BaMg$_{2}$P$_{2}$ (P$\bar{3}$m1, trigonal) / PBE+D3(BJ) / calculated band gap 1.11 eV